First-principles data

[isotropic Eliashberg theory in r²SCAN] Pm3CO2 in C2/c: T_c (isotropic Migdal–Eliashberg) = 0.4 K
[r²SCANh] SnIn2ZnP4 in I-42m: heat of formation = -0.34 eV atom⁻¹